First-principles data

DFT (r2SCAN) gives a (110)-oriented surface of half-Heusler ScPtSb a work function of 3.9 eV.

r2SCAN+rVV10 predicts that the (112) surface of Sr4PtBO3N (P4/nmm) has a work function of 2.1 eV.

DFT (r2SCAN) predicts that the (110) surface of SrNiGa2Ge (I4mm) (no spin) has a work function of 3.8 eV.

DFT (r2SCAN) gives a (111)-oriented surface of cubic IrSn2 (#225) a work function of 4.5 eV.

DFT (r2SCAN) predicts that a (116)-oriented surface of tetragonal NdNi2Ge2 (#139) (no spin) has a work function of 3.9 eV.

DFT (r2SCAN) gives a (120)-oriented surface of marcasite-type cobalt ditelluride a work function of 4.9 eV.

DFT (PBEsol) gives a (310)-oriented surface of tetragonal Y4GaThS4 (#87) a work function of 2.8 eV.

DFT (r2SCAN) predicts that a (110)-oriented surface of cubic TiIr7 (#225) has a work function of 4.8 eV.

DFT (r2SCAN) gives the (100) surface of NdCo9Si4 (I4/mcm) a work function of 3.8 eV.

DFT (r2SCAN) predicts that a (10-12)-oriented surface of hexagonal TiAuAl (#194) has a work function of 4.2 eV.

DFT (r2SCAN) predicts that a (10-1)-oriented surface of monoclinic VReSi4 (#12) has a work function of 5.0 eV.

DFT (r2SCAN) predicts that a (0001)-oriented surface of rhombohedral Co3Pt4 (#166) has a work function of 4.9 eV.

r2SCAN+rVV10 predicts that a (211)-oriented surface of cubic ZrTaOs2 (#225) has a work function of 4.0 eV.

r2SCAN+rVV10 gives a (001)-oriented surface of tetragonal LaCo2B2 (#139) (no spin) a work function of 2.2 eV.

DFT (r2SCAN) predicts that a (100)-oriented surface of δ′-dititanium nitride has a work function of 3.3 eV.

DFT (r2SCAN) predicts that a (100)-oriented surface of monoclinic Rh2Ir2Si3Sb (#14) has a work function of 4.7 eV.

DFT (PBEsol) predicts that a (021)-oriented surface of orthorhombic Os2GeSi2 (#60) has a work function of 4.6 eV.

DFT (r2SCAN) gives a (111)-oriented surface of tetragonal dichromium boride (no spin) a work function of 4.4 eV. In experiments on Cr2B (phase not stated), the work function is 2.58 eV (298 K).

DFT (r2SCAN) gives a (301)-oriented surface of tetragonal Mo3B2 (#127) a work function of 4.5 eV.

DFT (r2SCAN) gives a (01-15)-oriented surface of trigonal Sc4Al2N3 (#164) a work function of 3.1 eV.

r2SCAN+rVV10 gives a (01-12)-oriented surface of trigonal In8Te (#164) a work function of 4.1 eV.

DFT (r2SCAN) predicts that a (10-10)-oriented surface of hexagonal Mn3N (#182) has a work function of 3.4 eV.

r2SCAN+rVV10 gives a (11-22)-oriented surface of trigonal CoTe3 (#162) (no spin) a work function of 4.8 eV.

DFT (r2SCAN) predicts that the (01-14) surface of Hf2Hg2N (P-3m1) has a work function of 4.0 eV.

DFT (r2SCAN) predicts that a (11-22)-oriented surface of hexagonal Hf3Ta2Si3 (#193) has a work function of 3.9 eV.

DFT (r2SCAN) gives a (20-3)-oriented surface of monoclinic Mg3Zr4N7 (#12) a work function of 2.4 eV.

DFT (r2SCAN) predicts that the (01-12) surface of Pd20Te7 (R-3) has a work function of 4.7 eV.

DFT (r2SCAN) gives the (21-30) surface of HfTi2 (P6/mmm) a work function of 4.0 eV.

r2SCAN+D4 gives a (01-13)-oriented surface of 1T-silicon ditelluride a work function of 4.9 eV.

DFT (r2SCAN) gives a (112)-oriented surface of tetragonal Zr2Ir (#140) a work function of 3.8 eV.

DFT (r2SCAN) gives a (130)-oriented surface of orthorhombic Zr3SiC (#63) a work function of 3.9 eV.

DFT (r2SCAN) predicts that a (10-10)-oriented surface of hexagonal Hf2TaAlC2 (#194) has a work function of 3.8 eV.